First-principles data

Compound  Case  Method  Remark  Result
(OH + H)/Si(100)-(2×1) with one pair on every dimer and all pairs oriented alike along the row  band of the Si-O stretch of OH bonded to Si (2 modes per cell) at the reacting site before the step O-H* + O-MoO2Cl* → (O)2MoO2* + HCl (earlier: MoO2Cl2 binds at O-H and loses Cl as HCl), 1.2 nm² supercell  r²SCAN+rVV10  -  mean length of the bonds involved in the stretch 1.658 Å; longitudinal Cartesian force constant between the bonded atoms 24.1 eV/Å²; assigned motion's contribution to the vibrational band 73 %
Ru(0001), with a quarter layer of O in hcp hollows (2×2)  band of the symmetric Ru-N stretch of N bonded to two C and two Ru (mixed with the motion of the slab's own bonds; skeletal bend at N bonded to two C and two Ru; one mode per cell) at the reacting site after the step Ti(NMe2)4 → Ti(NMe2)3* + NMe2*, 1.0 nm² supercell  r²SCAN+rVV10  the product may have lower forms  mean length of the bonds involved in the stretch 2.119 Å; longitudinal Cartesian force constant between the bonded atoms 5.8 eV/Å²; assigned motion's contribution to the vibrational band 31 %
hydroxylated α-Al2O3(0001) with a bridging OH density of 15.3 nm⁻²  band of the O-H stretch of hydrogen-bonded OH bonded to two Al (the lower in wavenumber of 2 such; one mode per cell) at the reacting site after the step O-SiMe3* + AlMe3 → O-AlMe2* + SiMe4 (earlier: SiMe3(NMe2) binds at O-H and loses NMe2 as HNMe2), 1.4 nm² supercell  rev-vdW-DF2  the product may have lower forms  mean length of the bonds involved in the stretch 0.979 Å
InGaZnO4 (amorphous, surface OH: 6.9 nm⁻²)  band of the Ga-O stretch of O bonded to Ga and Si (mixed with the Si-O stretch of O bonded to Ga and Si; 2 modes per cell) at the reacting site after the step O-H* + O-SiH2(NEt2)* → (O)2SiH2* + HNEt2 (earlier: SiH2(NEt2)2 binds at O-H and loses NEt2 as HNEt2), 1.2 nm² supercell  DFT (PBEsol)  one small patch, and a learned potential made the glass; the product may have lower forms  mean length of the bonds involved in the stretch 1.801 Å
HfO2(001) (monoclinic, hydroxylated, 7.6 bridging OH/nm²)  band of the O-H stretch of hydrogen-bonded OH bonded to two Hf (the lower in wavenumber of 2 such; one mode per cell) at the reacting site before the step O-H* + O-HfCl3* → (O)2HfCl2* + HCl (earlier: HfCl4 binds at O-H and loses Cl as HCl; one surface proton had also moved), 1.1 nm² supercell  r²SCAN+rVV10  -  mean length of the bonds involved in the stretch 0.994 Å; longitudinal Cartesian force constant between the bonded atoms 34.5 eV/Å²; H-bond length d(H···O) 1.73 Å
Q³ α-cristobalite SiO2(101) surface (4.9 SiOH nm⁻²)  band of the O-H stretch of weakly hydrogen-bonded OH bonded to Si (the lower in wavenumber of 2 such; one mode per cell) at the reacting site after the step Hf-O-H* + AlMe3 → Hf-O-AlMe2* + CH4 (earlier: HfCl4 binds at O-H and loses Cl as HCl, then H2O replaces the grafted group's Cl with OH, releasing HCl (three times)), 1.6 nm² supercell  DFT (PBEsol)  the product may have lower forms  mean length of the bonds involved in the stretch 0.983 Å
bare Mo(110) surface  band of the Al-C stretch of CH3 bonded to Al (one mode per cell) at the reacting site after the step AlHMe2 → AlMe2* + H*, 1.1 nm² supercell  rev-vdW-DF2  the product may have lower forms  mean length of the bonds involved in the stretch 1.967 Å
Ir(111) with fcc-site O at one-quarter-monolayer coverage in a (2×2) arrangement  band of the symmetric Ir-O stretch of OH bonded to two Ir (one mode per cell) at the reacting site after the step Ru(EtCp)2 → C14H17Ru* + H* (Ru(EtCp)2 dissociates at a C-H bond of an ethyl's CH3), 1.0 nm² supercell  r²SCAN+rVV10  the product may have lower forms  mean length of the bonds involved in the stretch 2.155 Å; longitudinal Cartesian force constant between the bonded atoms 4.4 eV/Å²
AlN(10-10) surface with each top-layer Al capped by one NH2 and each top-layer N by one H  band of the antisymmetric N-H stretch of weakly hydrogen-bonded NH2 bonded to Al (2 modes per cell) at the reacting site before the step N-H* + N-Hf(NH2)3* → (N)2Hf(NH2)2* + NH3 (earlier: HfCl4 binds at N-H and loses Cl as HCl, then NH3 replaces the grafted group's Cl with NH2, releasing HCl (three times)), 0.9 nm² supercell  DFT (PBEsol)  another conformer than in r2SCAN+rVV10  mean length of the bonds involved in the stretch 1.024 Å
Si0.5Ge0.5(100)-(2×1), with one H on each dimer atom  band of the antisymmetric C-H stretch of CH3 bonded to C (6 modes per cell) at the reacting site after the step Si-H* + Hf(NEtMe)4 → Si-Hf(NEtMe)3* + HNEtMe, 1.2 nm² cell  DFT (PBEsol)  one random arrangement of the alloy; the product may have lower forms  mean length of the bonds involved in the stretch 1.103 Å
InP(110), clean surface  band of the symmetric C-H stretch of CH3 bonded to N (one mode per cell) at the reacting site after the step SiMe3(NMe2) → SiMe3* + NMe2*, 1.5 nm² supercell  rev-vdW-DF2  the product may have lower forms  mean length of the bonds involved in the stretch 1.114 Å